DFT results

r2SCAN ΔSCF on r2SCAN+rVV10 geometries run on (101) surface of α-cristobalite SiO2 with a single-silanol density of 4.9 nm⁻², Ru atom (in C7H11Ru; bonded to 5 C, and to 2 O of the surface) of the adsorbed product of the step O-H* + Ru(EtCp)(dmpd) → O-Ru(dmpd)* + EtCpH (dmpd = 2,4-dimethylpentadienyl), 0.61 nm⁻² coverage (remark: its lab check passed, but had no case like this; its calibration, in a metal, may not carry over; the product may have lower forms; less sure for a transition metal in a compound) finished: Ru 3d5/2 XPS peak position on a binding-energy scale zeroed at the adsorbate-free surface's vacuum level and calibrated with one measured line = 286.54 eV
r2SCAN+rVV10 run on h-BN-like GaN with 33.3% In substitution on the cation sublattice, layers constrained to be planar, Ga32In16N48 SQS supercell, one configuration, coherent with wurtzite (0001) at +2% biaxial strain (remark: not checked against measurements) finished: unit-cell parameter a = 3.361 Å, c-axis lattice constant = 5.033 Å
rev-vdW-DF2 run on loss of one H atom from adsorbed CH3CH2C(O)CCCHCHCH to the Mo(321) surface, leaving CH3CH2C(O)CCCHCHC* and H* (remark: not checked against measurements) finished: reaction energy with each species adsorbed separately = -0.54 eV
r2SCAN on HSE06 geometries run on h-boron nitride, boron–nitrogen divacancy (V_{B}–V_{N}), at the measured lattice, charge -1, spin 1/2, about C2v symmetry, nucleus: N with 3 B at 1.43 to 1.47 Å, 2.49 Å from the atom with the most spin, mean of 2 alike (remark: in a test radical the isotropic part was over 25% off the all-electron value) finished: isotropic part of the nitrogen-14 hyperfine tensor = 7.81 MHz, ¹⁴N anisotropic hyperfine constant b (A∥ = a + 2b) = 1.24 MHz
r2SCAN on HSE06 geometries run on monoclinic hafnium oxide [P21/c, No. 14], Mo interstitial defect (Mo_{i}), charge +2, spin 1, about Ci symmetry, nucleus: O with 1 Mo at 2.05 Å and 3 Hf at 2.16 to 2.20 Å, 2.05 Å from the atom with the most spin, mean of 2 alike (remark: the ground state is unsure; in a test radical the isotropic part was over 25% off the all-electron value) finished: ¹⁷O Fermi contact term = -5.54 MHz, ¹⁷O anisotropic hfi parameter (A∥ − a)/2 = 3.29 MHz
r2SCAN + T-matrix and Boltzmann transport run on beta-Si3N4 [P63/m], B on Si's site, charge -1, no free-carrier scattering, 1e20 defects/cm³, averaged over directions (remark: this method missed its lab check on dopants that give free carriers; the defect's scattering is probably a little low; this method makes the pure crystal's conductivity far too high) finished: κ_lat at 300 K with the defect modeled as a pure force-constant perturbation = 175 W/(m K)
ωB97M-V/SMD//B3LYP-D4 run on H3O⁺-mediated hydrolysis of the Si–C bond of the SiC or SiCO model cluster Si(OH)F2-CH2SiH3 in water, 3 added explicit waters, c(etchant) = 1 mol/L, along the associative path (remark: this method missed its lab check; a structure keeps a stray imaginary mode; probably too high, as the hydronium must stay beside the bond) finished: G(adduct intermediate) − G(separated reactants) at 25 °C = 57.5 kJ mol⁻¹
r2SCAN-D4/SMD//B3LYP-D4 run on silicon–carbon bond cleavage by HF under aqueous conditions for SiC or SiCO modeled as the cluster SiF3-CH(SiH3)2, 3 added explicit waters, c(etchant) = 1 mol/L, along the associative path (remark: this method missed its lab check) finished: ΔG of the reactant complex vs. separated reactants (25 °C) = 27.0 kJ mol⁻¹, Gibbs free energy of the first transition state (Si-F bond formation and H transfer) relative to the separated reactants at 25 °C = 28.3 kJ mol⁻¹, G(adduct intermediate) − G(separated reactants) at 25 °C = 5.6 kJ mol⁻¹, Gibbs energy of the second transition state relative to the separated reactants (Si-O forms, Si-C breaks and 2 H transfers, 25 °C) = 135.8 kJ/mol, relative free energy of the product complex (PC) at 25 °C, with the sum of the isolated reactants set to zero = -70.1 kJ mol⁻¹
RPBE run on the (10-15)[1-210] symmetric tilt grain boundary in hcp Hf (remark: the same calculation in r2SCAN missed its lab check; may depend on the cell's size) finished: GBE (grain boundary energy) = 0.917 J m-2
r2SCAN+rVV10//rev-vdW-DF2 run on Rh2Si [Pnma, No. 62], (011) face, outer planes as cut: Rh2/Rh2/Rh2/Si2 at depths of 0.0/0.4/1.3/1.4 Å, axes: 5.5 × 3.9 × 7.4 Å (remark: not checked against measurements) finished: E_surf (at mid-range chemical potentials) = 3.03 J m-2
r2SCAN+rVV10 run on short-circuited WN(0001)/Pca2_1-ZrO2(001)/WN(0001) heterostructure with each electrode terminated by its N plane, single-domain ferroelectric 8 cation planes thick, misfit taken up by straining NiAs-type WN, abrupt interfaces, taking P = 0 for cubic fluorite, P directed from plane 1 toward the opposite interface (remark: not checked against measurements; the electrode is strained by up to 6.8%; an electrode reconstructed) finished: average cation Bader charge in cation layer 1 = 2.65 e, average cation Bader charge in cation layer 2 = 2.67 e, average cation Bader charge in cation layer 3 = 2.67 e, average cation Bader charge in cation layer 4 = 2.67 e, average cation Bader charge in cation layer 5 = 2.68 e, average cation Bader charge in cation layer 6 = 2.68 e
DFT-HSE06 run on diamond cubic Si [Fd-3m], Co on Si's site, charge 0, spin 1/2, about C3v symmetry, nucleus: Si with 4 Si at 2.35 to 2.38 Å, 3.81 Å from the atom with the most spin, mean of 6 alike (remark: not fully relaxed; may be spin-contaminated; the isotropic part lacks core polarization) finished: weakest principal silicon-29 hyperfine coupling = -0.90 MHz, median-magnitude eigenvalue of A(²⁹Si) = -1.99 MHz, largest-magnitude principal component of A(²⁹Si) = 6.99 MHz